{"compound": "Fe3CoAl", "space_group": "Cm", "method": "r2SCAN meta-GGA", "total magnetic moment per atom [μ_B/atom]": 1.8}
{"compound": "Ti15MoS32", "space_group": "R-3m", "method": "r2SCANh", "remark": "the magnetic order is undecided", "total magnetic moment per atom [μ_B/atom]": 0.0}
{"compound": "Cd₁₅SnSe₁₆", "space_group": "Im-3m, No. 229", "method": "B3LYP", "total magnetic moment per atom [μ_B/atom]": 0.0}
{"compound": "Sc₃GeTe₂", "space_group": "Fddd, No. 70", "method": "r2SCAN+rVV10", "total magnetic moment per atom [μ_B/atom]": 0.0}
{"compound": "Ta₅VC₆", "space_group": "C2/m, No. 12", "method": "r2SCAN meta-GGA", "total magnetic moment per atom [μ_B/atom]": 0.0}
{"compound": "Sc2Ir5BeB2", "space_group": "P4/mbm", "method": "r2SCAN meta-GGA", "total magnetic moment per atom [μ_B/atom]": 0.0}
{"compound": "zinc-blende beryllium selenide", "space_group": "F-43m, No. 216", "method": "HSE06 hybrid DFT", "total magnetic moment per atom [μ_B/atom]": 0.0}
{"compound": "Sr2AgZn7", "space_group": "Amm2", "method": "r2SCAN+rVV10", "total magnetic moment per atom [μ_B/atom]": 0.0}
{"compound": "In₇Ga₂₄AsO₄₈", "space_group": "Cm, No. 8", "method": "B3LYP", "total magnetic moment per atom [μ_B/atom]": 0.0}
{"compound": "Ra₂Pb(AsO₄)₂", "space_group": "R-3m, No. 166", "method": "r2SCAN meta-GGA", "total magnetic moment per atom [μ_B/atom]": 0.0}
{"compound": "Ni7PtSi8", "space_group": "P-1", "method": "GGA-PBEsol", "total magnetic moment per atom [μ_B/atom]": 0.0}
{"compound": "alpha-B2O3", "space_group": "P3121", "method": "r2SCAN meta-GGA", "total magnetic moment per atom [μ_B/atom]": 0.0}